Calculated properties

We ran GGA-PBE on Zn substituting for Al (site 3 of 5) in NiCuAl5 (R3m) (1 in 20) and found that its N(E) within ~0.4 eV of EF is 0.384 states/eV per atom.
We ran GGA-PBEsol on TaVNbTe6 (Cm) and found that its N(E) within ~0.4 eV of EF is 0.455 states/eV per atom and its ΔH_mix relative to Ta2NbTe6 (C2/m) and V2NbTe6 (C2/m) is 2.059 meV/atom.
We ran PBE+rVV10L on TiVO4 (Pc) and found that its N(E) within ~0.4 eV of EF is 0.364 states/eV per atom, its DOS spin polarization near EF is 86.82 % and its maximum spin magnetic moment on a single atom is 0.937 μB.
We ran GGA-PBE on a neutral Al vacancy (VAl) in A15 Mo3Al (Pm-3n) (simulation box of 32 atoms) (remark: doubtful: the average over energy may be far from the value at the Fermi level itself, and can even change the other way) and found that its N(E) within ~0.4 eV of EF is 0.458 states/eV per atom.
We ran optB88-vdW on Al3InSb2Bi2 (Fmm2) and found that its N(E) within ~0.4 eV of EF is 0.264 states/eV per atom.
When As incorporated on the Si sublattice (AsSi) (next to 3 Hf, 4 Pt and 3 Si) in HfPtSi2 (Pmn21) (1 in every 16 substituted) is calculated with rev-vdW-DF2, the N(E) within ~0.4 eV of EF is 0.354 states/eV per atom.
When Zr6CoInSb (P-62m) is calculated with GGA-PBEsol, the N(E) within ~0.4 eV of EF is 0.984 states/eV per atom.
We ran SCAN on Se incorporated on the N sublattice (SeN) in TaNbN (P3m1) (1 in every 9 substituted) and found that its N(E) within ~0.4 eV of EF is 0.464 states/eV per atom.
When N incorporated on the Ge sublattice (NGe) in Si4GeC3 (P-43m) (1 in every 4 substituted) is calculated with r²SCAN, the N(E) within ~0.4 eV of EF is 0.044 states/eV per atom.
When NbSiC2 (P63mc) is calculated with r²SCAN, the N(E) within ~0.4 eV of EF is 0.384 states/eV per atom.
When Sb incorporated on the Ge sublattice (SbGe) (site 5 of 6) in Sn2Ge3 (Cm) (8.33% Sb doping) is calculated with PBE+D3, the N(E) within ~0.4 eV of EF is 0.163 states/eV per atom.
We ran BLYP on a neutral Pd vacancy (VPd) in PtPdSi (P31m) (simulation box of 27 atoms) and found that its N(E) within ~0.4 eV of EF is 0.223 states/eV per atom.
When Sn4SiGe3 (Pm) is calculated with GGA-PBEsol, the N(E) within ~0.4 eV of EF is 0.054 states/eV per atom.
We ran GGA-PBE on beta-MoB2 (R-3m) and found that its N(E) within ~0.4 eV of EF is 0.292 states/eV per atom.
When Ga incorporated on the Ge sublattice (GaGe) (next to 2 Ge and 2 Si) in Ge2Si4C (Cm) (8.33% Ga doping) is calculated with GFN1-xTB (tight binding), the N(E) within ~0.4 eV of EF is 0.129 states/eV per atom.
When a neutral C vacancy (next to 4 Hf and 2 Zr) in Hf3ZrC4 (Cmmm) (32-atom cell) is calculated with GGA-PBEsol, the N(E) within ~0.4 eV of EF is 0.179 states/eV per atom.